Computed values

Compound & Symmetry & Method & Result \\
\hline
MoZn$_{3}$ & Pm$\bar{3}$m, No. 221 & r2SCAN & 4d orbital population per Mo atom (occupied states) 6.3; molybdenum 4d band centre (filled states only, Fermi level at zero) -2.19 eV; 3d orbital population per Zn atom (occupied states) 10; zinc 3d band centre (filled states only, Fermi level at zero) -7.61 eV \\
InGeTe$_{3}$ & R$\bar{3}$, No. 148 & r2SCAN+rVV10 & 5s orbital population per Te atom (occupied states) 1.8; centroid of the occupied Te 5s PDOS (E$_{VBM}$ = 0) -10.58 eV; 5p orbital population per Te atom (occupied states) 4.2; centroid of the occupied Te 5p PDOS (E$_{VBM}$ = 0) -2.11 eV \\
Y$_{2}$MgAg & Fm$\bar{3}$m, No. 225 & r2SCAN & 4d orbital population per Y atom (occupied states) 2.3; yttrium 4d band centre (filled states only, Fermi level at zero) -1.45 eV; 4d orbital population per Ag atom (occupied states) 9.7; silver 4d band centre (filled states only, Fermi level at zero) -4.92 eV \\
Mn$_{3}$TeO$_{6}$ & R$\bar{3}$, No. 148 & r2SCAN+U & 3d orbital population per Mn atom (occupied states) 5.2; centroid of the occupied Mn 3d PDOS (E$_{VBM}$ = 0) -2.49 eV; 5s orbital population per Te atom (occupied states) 0.7; centroid of the occupied Te 5s PDOS (E$_{VBM}$ = 0) -10.71 eV; 5p orbital population per Te atom (occupied states) 1.2; centroid of the occupied Te 5p PDOS (E$_{VBM}$ = 0) -6.80 eV \\
Ba2MgIn3 & Fmmm & r2SCAN & 5p orbital population per Ba atom (occupied states) 6.0; barium 5p band centre (filled states only, Fermi level at zero) -13.96 eV; 5s orbital population per In atom (occupied states) 1.4; indium 5s band centre (filled states only, Fermi level at zero) -5.39 eV; 5p orbital population per In atom (occupied states) 2.8; indium 5p band centre (filled states only, Fermi level at zero) -1.63 eV \\
Ba$_{3}$Al$_{2}$Sn$_{2}$ & Immm, No. 71 & r2SCAN & 5p orbital population per Ba atom (occupied states) 6.0; barium 5p band centre (filled states only, Fermi level at zero) -14.13 eV; 3p orbital population per Al atom (occupied states) 2.6; aluminum 3p band centre (filled states only, Fermi level at zero) -2.32 eV; 5s orbital population per Sn atom (occupied states) 1.5; tin 5s band centre (filled states only, Fermi level at zero) -7.19 eV \\
ScNi$_{2}$RuC & P4/mmm, No. 123 & r2SCAN & 2p orbital population per C atom (occupied states) 3.4; carbon 2p band centre (filled states only, Fermi level at zero) -5.97 eV \\
Pd$_{3}$Ag$_{3}$Au$_{2}$ & Pmmm, No. 47 & r2SCAN & 4d orbital population per Pd atom (occupied states) 9.5; palladium 4d band centre (filled states only, Fermi level at zero) -2.03 eV; 4d orbital population per Ag atom (occupied states) 9.9; silver 4d band centre (filled states only, Fermi level at zero) -4.37 eV; 5d orbital population per Au atom (occupied states) 9.8; gold 5d band centre (filled states only, Fermi level at zero) -4.05 eV \\
SnGe$_{2}$Cl$_{6}$ & C2/c, No. 15 & r2SCAN+rVV10 & 5s orbital population per Sn atom (occupied states) 1.9; centroid of the occupied Sn 5s PDOS (E$_{VBM}$ = 0) -4.23 eV; 5p orbital population per Sn atom (occupied states) 1.4; 4s orbital population per Ge atom (occupied states) 1.9; centroid of the occupied Ge 4s PDOS (E$_{VBM}$ = 0) -5.69 eV; 4p orbital population per Ge atom (occupied states) 1.6 \\
La3Ag4Au4 & Immm & r2SCAN & 5d orbital population per Au atom (occupied states) 9.6; gold 5d band centre (filled states only, Fermi level at zero) -4.80 eV \\
VRh$_{2}$Ir & Ama2, No. 40 & r2SCAN & 3d orbital population per V atom (occupied states) 3.8; vanadium 3d band centre (filled states only, Fermi level at zero) -2.31 eV; 4d orbital population per Rh atom (occupied states) 8.2; rhodium 4d band centre (filled states only, Fermi level at zero) -3.30 eV; 5d orbital population per Ir atom (occupied states) 7.8; iridium 5d band centre (filled states only, Fermi level at zero) -3.71 eV \\
La$_{2}$Ni$_{2}$Cu & P4/mbm, No. 127 & r2SCAN & 5d orbital population per La atom (occupied states) 2.5; lanthanum 5d band centre (filled states only, Fermi level at zero) -2.21 eV; 4f orbital population per La atom (occupied states) 0.2; lanthanum 4f band centre (filled states only, Fermi level at zero) -1.61 eV; 3d orbital population per Ni atom (occupied states) 8.9; nickel 3d band centre (filled states only, Fermi level at zero) -1.78 eV \\
Sr$_{2}$Zn$_{3}$Al$_{4}$Si & P$\bar{4}$m2, No. 115 & r2SCAN & 3d orbital population per Zn atom (occupied states) 9.9; zinc 3d band centre (filled states only, Fermi level at zero) -7.56 eV; 3p orbital population per Al atom (occupied states) 2.8; aluminum 3p band centre (filled states only, Fermi level at zero) -2.76 eV; 3p orbital population per Si atom (occupied states) 3.2; silicon 3p band centre (filled states only, Fermi level at zero) -3.50 eV \\
O6 Pb1 Pu1 Sr2 & P2$_{1}$/c, monoclinic & r2SCAN+U & 6s orbital population per Pb atom (occupied states) 1.8; centroid of the occupied Pb 6s PDOS (E$_{VBM}$ = 0) -6.02 eV; 6p orbital population per Pb atom (occupied states) 1.0; centroid of the occupied Pb 6p PDOS (E$_{VBM}$ = 0) -3.63 eV; 6d orbital population per Pu atom (occupied states) 1.7; centroid of the occupied Pu 6d PDOS (E$_{VBM}$ = 0) -3.73 eV \\
Sr$_{2}$MnTaO$_{6}$ & C2/m, No. 12 & r2SCAN+U & 3d orbital population per Mn atom (occupied states) 4.9; centroid of the occupied Mn 3d PDOS (E$_{VBM}$ = 0) -4.11 eV; 5d orbital population per Ta atom (occupied states) 2.4; centroid of the occupied Ta 5d PDOS (E$_{VBM}$ = 0) -4.89 eV; 2p orbital population per O atom (occupied states) 5.1; centroid of the occupied O 2p PDOS (E$_{VBM}$ = 0) -3.43 eV \\
Ba$_{2}$GaSbO & P2$_{1}$/m, No. 11 & r2SCAN+rVV10 & 5s orbital population per Sb atom (occupied states) 1.7; centroid of the occupied Sb 5s PDOS (E$_{VBM}$ = 0) -8.92 eV; 5p orbital population per Sb atom (occupied states) 4.3; centroid of the occupied Sb 5p PDOS (E$_{VBM}$ = 0) -1.92 eV; 2p orbital population per O atom (occupied states) 5.1; centroid of the occupied O 2p PDOS (E$_{VBM}$ = 0) -3.99 eV \\
V$_{12}$AuGa$_{3}$ & Pmmm, No. 47 & r2SCAN & 4p orbital population per Ga atom (occupied states) 2.8; gallium 4p band centre (filled states only, Fermi level at zero) -2.89 eV \\
Y$_{2}$Co$_{5}$Ge$_{4}$ & Fmmm, No. 69 & r2SCAN & 4p orbital population per Ge atom (occupied states) 3.1; germanium 4p band centre (filled states only, Fermi level at zero) -3.86 eV \\
HfAs$_{8}$O$_{18}$ & C2/c, No. 15 & r2SCAN & 5d orbital population per Hf atom (occupied states) 1.6; centroid of the occupied Hf 5d PDOS (E$_{VBM}$ = 0) -4.10 eV; 4s orbital population per As atom (occupied states) 1.0; centroid of the occupied As 4s PDOS (E$_{VBM}$ = 0) -7.49 eV; 4p orbital population per As atom (occupied states) 1.4; centroid of the occupied As 4p PDOS (E$_{VBM}$ = 0) -4.56 eV \\
VMnRuGe & F$\bar{4}$3m, No. 216 & r2SCAN & 4s orbital population per Ge atom (occupied states) 1.3; germanium 4s band centre (filled states only, Fermi level at zero) -10.47 eV; 4p orbital population per Ge atom (occupied states) 3.0; germanium 4p band centre (filled states only, Fermi level at zero) -4.84 eV \\
LaY$_{2}$ScSb$_{4}$ & P2/m, No. 10 & r2SCAN+rVV10 & 5d orbital population per La atom (occupied states) 2.1; 4f orbital population per La atom (occupied states) 0.2; lanthanum 4f band centre (filled states only, Fermi level at zero) -1.46 eV; 4d orbital population per Y atom (occupied states) 2.0; 3d orbital population per Sc atom (occupied states) 1.7; scandium 3d band centre (filled states only, Fermi level at zero) -1.90 eV \\
Ba2AlSn2 & Ibam & r2SCAN & 5p orbital population per Ba atom (occupied states) 6.0; barium 5p band centre (filled states only, Fermi level at zero) -13.91 eV; 3p orbital population per Al atom (occupied states) 2.2; aluminum 3p band centre (filled states only, Fermi level at zero) -3.41 eV; 5s orbital population per Sn atom (occupied states) 1.6; tin 5s band centre (filled states only, Fermi level at zero) -6.72 eV \\
CaFe$_{2}$Al$_{3}$ & Cmcm, No. 63 & r2SCAN & 3d orbital population per Fe atom (occupied states) 6.9; iron 3d band centre (filled states only, Fermi level at zero) -2.29 eV; 3p orbital population per Al atom (occupied states) 2.6; aluminum 3p band centre (filled states only, Fermi level at zero) -2.95 eV \\
Ti2MoS4 & C2/m & r2SCAN & 3d orbital population per Ti atom (occupied states) 2.9; titanium 3d band centre (filled states only, Fermi level at zero) -2.89 eV; 4d orbital population per Mo atom (occupied states) 5.1; molybdenum 4d band centre (filled states only, Fermi level at zero) -3.54 eV; 3p orbital population per S atom (occupied states) 4.6; sulfur 3p band centre (filled states only, Fermi level at zero) -4.71 eV \\